Simulation summary

Compound; Symmetry; System; Functional; Remark; Result
Mo(PF3)3/β-Mo2N(001) (mixed Mo/N termination); -; -; optB88-vdW//rev-vdW-DF2; the same calculation in rev-vdW-DF2 missed its lab check; ΔE_form (ref. Mo(s), HF(g), PH3(g), H2(g)) -7.74 eV
Ru(C4H5O4)(OH)(H2O)4⁺ (aq); -; "octahedral, doublet, ligand bound by 1 carboxyl O, protonated at carboxyl O; ligand, in any protonation state: succinate"; ωB97M-V/SMD//B3LYP-D4 with no outer waters; -; "IAO partial charge of Ru 1.34 e; intrinsic atomic orbital charge on the succinate ligand -0.52 e; average H2O ligand charge (IAO) 0.16 e; net charge of the coordinated OH group in the intrinsic atomic orbital basis -0.47 e; charge of the most positive hydrogen atom in the intrinsic atomic orbital basis 0.447 e; spin population on Ru 0.86"
Ti(CH3NCH2) adsorbed on Si-terminated TiSi(210) (axes b < c < a); -; -; rev-vdW-DF2; -; "net Bader charge of the adsorbate 0.28 e; ΔΦ upon adsorption (1 adsorbate per 0.97 nm²) -0.86 eV; highest-frequency harmonic mode of the adsorbate 3036 cm^-1"
amorphous mixed oxide of indium, gallium and zinc in the atomic proportions 1:1:4; -; "O atom (neighbours Zn at 1.89 Å (which has 3 O), Zn at 1.95 Å (4 O), Zn at 1.99 Å (4 O), Zn at 2.19 Å (4 O); 2.89 Å from the defect) at an O vacancy holding one H (charge 0; as H on metal; the missing O was bonded to 4 Zn; nearest metals Zn at 1.5 Å, Zn at 2.3 Å, Zn at 2.9 Å, Zn at 3.1 Å and Zn at 3.2 Å)"; LAK on r2SCAN geometries; "not checked against measurements; a learned potential made the glass; it may ionize in a larger cell; this form is never the stable one in HSE06"; "¹⁷O a_iso -47.0 MHz; ¹⁷O hyperfine principal value (smallest in magnitude) -38.9 MHz; principal ¹⁷O hyperfine coupling constant of intermediate magnitude -39.4 MHz; principal value of A(¹⁷O) with the largest magnitude -62.9 MHz"
clean W(100); -; one impact of a neutral 15 eV He atom, incident along the normal, on a line that passes 1.36 Å from W at the top and 1.23 Å from W 1.5 Å below the top, slab at 0 K, depths below the host's highest atom, negative above it; r2SCAN molecular dynamics; one trajectory, not a mean; "projectile's kinetic energy 0.5 fs into the simulation 14.97 eV; projectile's kinetic energy 2.9 fs into the simulation 14.87 eV; projectile's kinetic energy 5.3 fs into the simulation 14.62 eV; projectile's kinetic energy 7.8 fs into the simulation 13.90 eV; projectile's kinetic energy 10.4 fs into the simulation 11.53 eV; projectile's kinetic energy 13.3 fs into the simulation 10.19 eV"
the aqueous cleavage of the Si-Br bond of Si(SiH3)3-Br (a cluster model of silicon after a halogen's etch) by water (helped by HF); -; 3 further explicit waters, etchant at 1 mol/L, associative path; ωB97M-V/SMD//B3LYP-D4; "this method missed its lab check; rough, as its top isn't a saddle"; "ΔG‡ at 25 °C (maximum rise in G from the reactants or any prior on- or off-path minimum) 49.1 kJ/mol; log₁₀(k_TST/s⁻¹) per bond (25 °C, [etchant] = 1 M) 4.2; Eyring log(k2/M⁻¹ s⁻¹) per bond at 25 °C and infinite dilution 6.0"
amorphous mixed oxide of indium, gallium and zinc in the atomic proportions 4:1:1; -; "In atom (bonded to 5 O; to 6 O without the defect; 2.39 Å from the defect) at an O vacancy (charge 0; the missing O was bonded to 3 In and 1 Zn; nearest metals In at 1.9 Å, In at 2.0 Å, In at 2.4 Å, Zn at 2.7 Å and Ga at 3.6 Å)"; LAK on r2SCAN geometries; "such values missed their lab check, which had only other elements; a learned potential made the glass; it may ionize in a larger cell"; quadrupole coupling constant C_Q of ¹¹⁵In -351 MHz
Mo; Im-3m, no. 229; cleavage along the (310) plane, cut between atomic planes 1.00 Å apart; r²SCAN; r2SCAN probably overstates the clean faces' magnetism; "unrelaxed separation energy at an opening displacement of 1.4 Å 4.597 J/m²; unrelaxed separation energy at an opening displacement of 1.9 Å 5.705 J/m²; unrelaxed separation energy at an opening displacement of 2.6 Å 6.609 J/m²; unrelaxed separation energy at an opening displacement of 3.6 Å 7.157 J/m²; unrelaxed W_sep at large separation 7.414 J/m²"
clean Cu(111); -; "surface Cu atom (bonded to 9 Cu, and to O of the adsorbate; level with the adsorbate-free surface's top heavy atom; one of 6 alike) beside reacted HO2 (split into OH (on Cu) and O (on Cu)), coverage 1.14 per nm²"; RPBE ΔSCF on r2SCAN+rVV10 geometries; other products may be lower; "binding energy Eb of the copper 2p3/2 level with respect to the Fermi energy after calibration to one experimental line 932.43 eV; ΔEB(Cu 2p3/2) relative to the substrate line -0.38 eV"
the reaction CH3NHCH* → CH3NHC* + H* on Si-terminated CoSi2(111); -; -; rev-vdW-DF2; not checked against measurements; surface reaction energy ΔE, each adsorbate in its own cell 0.07 eV
amorphous mixed oxide of indium, gallium and zinc in the atomic proportions 1:4:1; -; "O atom (neighbours Ga at 1.80 Å (which has 3 O), Ga at 1.86 Å (4 O), In at 2.60 Å (6 O); 2.96 Å from the defect) at an O vacancy (charge +1; the missing O was bonded to 1 In and 2 Ga; nearest metals Ga at 1.8 Å, Ga at 1.9 Å, In at 2.2 Å, Ga at 3.0 Å and Ga at 3.2 Å)"; HSE06 on r2SCAN geometries; "not checked against measurements; a learned potential made the glass; this form is never the stable one in HSE06"; "¹⁷O a_iso -26.2 MHz; ¹⁷O hyperfine principal value (smallest in magnitude) -12.2 MHz; principal ¹⁷O hyperfine coupling constant of intermediate magnitude -13.0 MHz; principal value of A(¹⁷O) with the largest magnitude -53.3 MHz"
amorphous In-Ga-Zn oxide (In:Ga:Zn = 5:1:3); -; In atom (bonded to 6 O at 2.07 to 2.31 Å), defect-free, quenched sample 1; HSE06 on r2SCAN geometries; "such values missed their lab check, which had only other elements; a learned potential made the glass"; quadrupole coupling constant C_Q of ¹¹⁵In 227 MHz